Simulation summary

monolayer MoS2, after replacing 0.7 S per nm² by 2 O each, reaction S(surface) + 2 H2O(g) → 2 O(surface) + H2S(g) + H2(g), 1.40 nm² cell; rev-vdW-DF2//r2SCAN+rVV10 (remark: not checked against measurements); mean differential reaction energy over the range from zero to this coverage 2.98 eV
organosilicate glass (SiCOH) with 25% of its bridges as Si-CH$_2$-Si (Si$_{32}$C$_{16}$O$_{48}$H$_{32}$ model), one CO molecule, static geometry at the minimum-energy site of one simulation cell, centre 3.26 Å from the closest atom of the guest-free glass, closest contact O···H = 3.07 Å; r2SCAN+rVV10 (remark: the glass is a bond-switching model); net AIM charge on the molecule -0.01 e; length of the intramolecular bond (r$_{intra}$) 1.136 Å; largest atomic displacement u$_{max}$ (glass atoms only) 0.03 Å; E$_{strain}$ (glass) 0.00 eV